Simulation summary

Task: estimate the HSE06 (relaxed in HSE06) result for F_i defect in amorphous In-Ga-Zn oxide, cation ratio In:Ga:Zn = 1:1:2 (fluoride site in the -1 state, F–cation distances 1.95 Å (Ga), 2.38 Å (In), 2.39 Å (In), E_F at the CB edge, vs. ½F2) (remark: a learned potential made the glass; not checked against measurements; one site in one model).
Answer: defect formation energy E^f[X^q] for q = -1 -3.16 eV

Q: What does HISS give for interstitial O in non-crystalline In-Ga oxide of metal ratio In:Ga = 2:1 (at a site where it rests at charge 0 as a peroxide ion, with O bonded to Ga at 2.14 Å, In at 2.24 Å, In at 2.44 Å, and O bonded to Ga at 2.05 Å, In at 2.23 Å, In at 2.40 Å, In at 2.63 Å, Fermi level at the conduction band minimum, against ½O2) (remark: a learned potential made the glass; not checked against measurements, and a related check on crystals missed; one site in one model)?
A: The defect formation energy E^f[X^q] for q = 0 is 1.24 eV and the defect formation energy E^f[X^q] for q = -2 is -2.20 eV.

Task: estimate the HSE result for F on O's site in amorphous In-Zn oxide (In:Zn = 1:5) (at an O site originally bonded to Zn at 1.90 Å, Zn at 1.91 Å, Zn at 1.92 Å, In at 2.30 Å, Fermi level at the conduction band minimum, against ½F2 and ½O2) (remark: a learned potential made the glass; not checked against measurements; one site in one model; may include the glass's own relaxation).
Answer: defect formation energy E^f[X^q] for q = +1 -0.66 eV

Q: What does rev-vdW-DF2 give for Mo(CO)4 adsorbed on the Mo (111) facet (remark: this method missed its lab check)?
A: The formation energy w.r.t. Mo(s) + CH4(g) + H2O(g) + H2(g) is 3.57 eV.

Q: What does optB88-vdW//rev-vdW-DF2 give for Ir(211) with adsorbed SiHOC(CH3)(CHC(CH3)(O)) (remark: the same calculation in rev-vdW-DF2 missed its lab check)?
A: The formation energy relative to CH4(g), H2O(g), SiH4(g) and H2(g) is 0.87 eV.

Q: What does rev-vdW-DF2 give for P adatom on the Si-terminated (10-12) surface of NbSi2 (remark: this method missed its lab check)?
A: The formation energy referenced to gas-phase PH3 and H2 is -1.44 eV.

Task: estimate the DD-PBE0 result for interstitial F in amorphous In-Ga-Zn oxide (In:Ga:Zn = 2:3:1) (at a site where it rests at charge -1 as a fluoride ion, with F bonded to Zn at 2.10 Å, In at 2.18 Å, In at 2.55 Å, In at 2.63 Å, Fermi level at the conduction band minimum, against ½F2) (remark: a learned potential made the glass; not checked against measurements; one site in one model).
Answer: defect formation energy E^f[X^q] for q = -1 -3.60 eV

Q: What does HSE give for the O-site Cl dopant in amorphous InGaZnO (In/Ga/Zn = 3/1/1) (O site originally coordinated by two Zn (2.00, 2.06 Å) and two In (2.12, 2.21 Å), Fermi level at the CBM, relative to ½Cl2 and ½O2) (remark: a learned potential made the glass; not checked against measurements; one site in one model)?
A: The defect formation energy E^f[X^q] for q = +1 is 1.47 eV.

Task: estimate the DD-PBE0 result for N_O in a-Ga2O3 (O site, pre-defect bonds to Ga of 1.83/1.91/1.92 Å, E_F = E_C, vs. ½N2 and ½O2) (remark: a learned potential made the glass; not checked against measurements, and a related check on crystals missed; a single hole may be bound too weakly; one site in one model).
Answer: defect formation energy E^f[X^q] for q = 0 4.44 eV

Task: estimate the r²SCAN+rVV10//rev-vdW-DF2 result for cyclo[CCHCHCHCHCH] adsorbed on Mo/Si-terminated tetragonal MoSi2(110) (remark: the same calculation in rev-vdW-DF2 missed its lab check).
Answer: formation energy referenced to gas-phase CH4 and H2 6.82 eV

Task: estimate the rev-vdW-DF2 result for SiC(ads) on RuAl(100) with Al termination (remark: this method missed its lab check).
Answer: formation energy taking CH4(g), SiH4(g) and H2(g) as reference states 2.24 eV

Q: What does r²SCAN give for F_i in low-density a-InGaZnO4 (ρ = 4.75 g/cm³) (fluoride site at q = -1, F–In bond lengths 2.17 and 2.25 Å, Fermi level at the CBM, referenced to ½F2) (remark: a learned potential made the glass; not checked against measurements; one site in one model)?
A: The defect formation energy E^f[X^q] for q = -1 is -3.34 eV.

Q: What does HSE06+D3(BJ) give for a vacant O site near the amorphous HfO2/monolayer WS2 interface (in a-HfO2, 5.2 Å from interface 1, site bonded to 4 Hf, E_F at the monolayer WS2 VBM, referenced to molecular O2) (remark: one site in one model; includes a wider rearrangement of the stack; not converged with the cell's size; a lower structure may be missing; not checked against measurements)?
A: The E^f (q = +2) is 0.22 eV.

Task: estimate the HSE result for an O vacancy near the interface of amorphous Al2O3 on amorphous InGaZnO4 (6.6 Å into the amorphous InGaZnO4 from interface 2, at a site bonded to 2 Ga + 1 In + 1 Zn, Fermi level at the VBM of amorphous InGaZnO4, against O2 molecules) (remark: one site in one model; a lower structure may be missing; not checked against measurements).
Answer: E^f (q = +2) -2.05 eV

Q: What does HSE06 (relaxed in HSE06) give for the O-site N dopant in amorphous InGaZnO (In/Ga/Zn = 2/2/1) (O site with d(O–Ga) = 1.86 Å and d(O–In) = 2.09, 2.23 Å in the defect-free cell, ε_F at CBM, μ = ½E(N2) and ½E(O2)) (remark: a learned potential made the glass; not checked against measurements, and a related check on crystals missed; one site in one model)?
A: The defect formation energy E^f[X^q] for q = 0 is 4.49 eV and the defect formation energy E^f[X^q] for q = -1 is 3.69 eV.

Task: estimate the RPBE//rev-vdW-DF2 result for Ir(Me-amd) adsorbed on Si-terminated IrSi(011) (axes b < a < c) (Me-amd: N,N'-dimethylacetamidinate) (remark: the same calculation in rev-vdW-DF2 missed its lab check).
Answer: formation energy w.r.t. Ir(s) + CH4(g) + NH3(g) + H2(g) 5.12 eV